Computed values

## rhombohedral Pd3Ge4 (space group R-3m, rhombohedral)
r²SCAN results
absorption of a small sphere in water (400 to 700 nm): 15 μm²/μm³
absorption of a small sphere in water (700 to 1350 nm): 4.2 μm²/μm³

## trigonal Am2O2Se (space group P-3m1, trigonal)
r²SCAN results
absorption of a small sphere in water (400 to 700 nm): 2.8 μm²/μm³
absorption of a small sphere in water (700 to 1350 nm): 15 μm²/μm³

## monoclinic La2AgAl2 (space group C2/m, monoclinic)
r²SCAN results
absorption of a small sphere in water (400 to 700 nm): 15 μm²/μm³
absorption of a small sphere in water (700 to 1350 nm): 4.1 μm²/μm³

## orthorhombic HfZr5 (space group Cmmm, orthorhombic)
r²SCAN results
absorption of a small sphere in water (400 to 700 nm): 16 μm²/μm³
absorption of a small sphere in water (700 to 1350 nm): 4.9 μm²/μm³

## orthorhombic Zr6ZnIn5 (space group Cmmm, orthorhombic)
r²SCAN results
absorption of a small sphere in water (400 to 700 nm): 14 μm²/μm³
absorption of a small sphere in water (700 to 1350 nm): 7.2 μm²/μm³

## SrIrSb (space group C2/m)
r2SCAN+rVV10 results
absorption of a small sphere in water (400 to 700 nm): 17 μm²/μm³
absorption of a small sphere in water (700 to 1350 nm): 4.7 μm²/μm³

## tetragonal Ti8FeRh3 (space group P4/mmm, tetragonal)
r²SCAN results
absorption of a small sphere in water (400 to 700 nm): 12 μm²/μm³
absorption of a small sphere in water (700 to 1350 nm): 3.9 μm²/μm³

## tetragonal La2Rh4AgSn3 (space group P-4m2, tetragonal)
r²SCAN results
absorption of a small sphere in water (400 to 700 nm): 19 μm²/μm³
absorption of a small sphere in water (700 to 1350 nm): 6.3 μm²/μm³

## tetragonal AgAu2SnTe4 (space group I-42m, tetragonal)
r2SCAN+rVV10 results
absorption of a small sphere in water (400 to 700 nm): 13 μm²/μm³
absorption of a small sphere in water (700 to 1350 nm): 11 μm²/μm³

## rhombohedral Pd2AuSi4 (space group R-3m, rhombohedral)
r²SCAN results
absorption of a small sphere in water (400 to 700 nm): 17 μm²/μm³
absorption of a small sphere in water (700 to 1350 nm): 5.0 μm²/μm³

## Heusler YPd2Sn
r²SCAN results
absorption of a small sphere in water (400 to 700 nm): 24 μm²/μm³
absorption of a small sphere in water (700 to 1350 nm): 6.1 μm²/μm³

## cubic YPt4Ge12 (space group Im-3, cubic)
r²SCAN results
absorption of a small sphere in water (400 to 700 nm): 12 μm²/μm³
absorption of a small sphere in water (700 to 1350 nm): 5.9 μm²/μm³

## tetragonal Hf2TaZn (space group P4/mmm, tetragonal)
r²SCAN results
absorption of a small sphere in water (400 to 700 nm): 15 μm²/μm³
absorption of a small sphere in water (700 to 1350 nm): 6.2 μm²/μm³

## tetragonal Hf2ZrNb (space group P4/mmm, tetragonal)
r²SCAN results
absorption of a small sphere in water (400 to 700 nm): 21 μm²/μm³
absorption of a small sphere in water (700 to 1350 nm): 3.9 μm²/μm³

## cubic Sr6Bi2NS (space group Fm-3m, cubic)
r2SCAN+rVV10 results
absorption of a small sphere in water (400 to 700 nm): 7.2 μm²/μm³
absorption of a small sphere in water (700 to 1350 nm): 13 μm²/μm³

## tetragonal Ag2ZnAl3 (space group P4/mmm, tetragonal)
r²SCAN results
absorption of a small sphere in water (400 to 700 nm): 9.2 μm²/μm³
absorption of a small sphere in water (700 to 1350 nm): 1.2 μm²/μm³

## monoclinic La3Al2Ge4 (space group C2/m, monoclinic)
r²SCAN results
absorption of a small sphere in water (400 to 700 nm): 13 μm²/μm³
absorption of a small sphere in water (700 to 1350 nm): 5.2 μm²/μm³

## monoclinic CaPtGaSn (space group C2/m, monoclinic)
r²SCAN results
absorption of a small sphere in water (400 to 700 nm): 17 μm²/μm³
absorption of a small sphere in water (700 to 1350 nm): 6.8 μm²/μm³

## orthorhombic SrCaCuGe2Si (space group Fmmm, orthorhombic)
r²SCAN results
absorption of a small sphere in water (400 to 700 nm): 10 μm²/μm³
absorption of a small sphere in water (700 to 1350 nm): 6.0 μm²/μm³

## tetragonal CuAu6In2 (space group P4_2/mnm, tetragonal)
r²SCAN results
absorption of a small sphere in water (400 to 700 nm): 20 μm²/μm³
absorption of a small sphere in water (700 to 1350 nm): 2.3 μm²/μm³

## orthorhombic Ge4SbTe5 (space group Immm, orthorhombic)
r2SCAN+rVV10 results
absorption of a small sphere in water (400 to 700 nm): 5.9 μm²/μm³
absorption of a small sphere in water (700 to 1350 nm): 1.5 μm²/μm³

## monoclinic BaNbS4 (space group C2/c, monoclinic)
r2SCAN+rVV10 results
absorption of a small sphere in water (400 to 700 nm): 7.6 μm²/μm³
absorption of a small sphere in water (700 to 1350 nm): 2.7 μm²/μm³

## orthorhombic La2Pt6ZnP (space group Pmmn, orthorhombic)
r²SCAN results
absorption of a small sphere in water (400 to 700 nm): 17 μm²/μm³
absorption of a small sphere in water (700 to 1350 nm): 6.2 μm²/μm³

## rhombohedral Y8Si3Te4Se (space group R-3m, rhombohedral)
r2SCAN+rVV10 results
absorption of a small sphere in water (400 to 700 nm): 15 μm²/μm³
absorption of a small sphere in water (700 to 1350 nm): 5.9 μm²/μm³